Simulation summary

Calculations on a free-standing (110) slab of monoclinic (P21/c) HfO₂ with 8 cation layers (double-sided H₂O adsorption, 5 per side per 38 Å² cell) with r2SCAN on r2SCAN+rVV10 geometries (remark: the same calculation in r2SCAN+rVV10 missed its lab check) yield a surface energy (mean of both faces, relative to the crystal and free H2O at 0 K) of -0.86 J/m2 and an E_ads per H₂O on the clean slab (negative if exothermic) of -1.192 eV.

Calculations on a free-standing (011) film of 8 cation layers cut from monoclinic (P21/c) Hf0.5Zr0.5O2 (Hf and Zr in alternate planes, with 3 H2O taken up on each face per 38 Å² cell) with r2SCAN+rVV10 (remark: this method missed its lab check) yield a surface energy (mean of both faces, relative to the crystal and free H2O at 0 K) of -0.19 J/m2 and an E_ads per H₂O on the clean slab (negative if exothermic) of -1.623 eV.

With PBEsol on r2SCAN+rVV10 geometries, we obtain for a free-standing (101) film of 3 cation layers cut from tetragonal (P42/nmc) ZrO2 (indexed on a 3.6 × 3.6 × 5.2 Å cell, bare) (remark: not checked against measurements) a surface energy (mean of both faces) of 1.18 J/m2, a ΔE_tot w.r.t. the bulk P21/c phase of 637.8 meV per cation, an E_rel of the parent crystal (reference: bulk monoclinic P21/c) of 78.7 meV per cation and an absolute difference in E_vac between the top and bottom surfaces of 0.00 eV.